α-GaN, vacancy–manganese defect pair (Vac_Ga–Mn_Ga), charge 0, spin 5/2, about Cs symmetry, nucleus: Ga with 4 N at 1.93 to 1.95 Å, 3.21 Å from the atom with the most spin, mean of 2 alike
functional: r2SCAN on HSE06 geometries
remark: may be spin-contaminated
C_Q(⁶⁹Ga): 3.22 MHz
Voronoi spin population of the atom: 0.013 electrons